Calculated properties

Calculations on a tellurium-for-selenium substitution (site 3 of 5) in NbMo3S3Se5 (#8) (1 in every 10 substituted) with rVV10 yield a mean density of states in a window of roughly ±0.4 eV centred on EF of 0.383 states/eV per atom.